Computed values

Cd2SnGeN4 in I-4, on the lattice of Zn2SnGeN4 by AK13 → mean clamped-ion dielectric constant 5.877, static refractive index n(0) averaged over directions 2.424
NbTiRuC in P-6m2 by r2SCAN meta-GGA → formation energy -0.57 eV per atom
ordered Li3As0.5Sb0.5 in P-6m2 by r2SCAN+SOC → conduction-band effective mass 0.30 m₀
CaRuGa2 in P4/mmm by HSE12+SOC → softest optical mode frequency at q = 0 (negative if unstable) 145.2 1/cm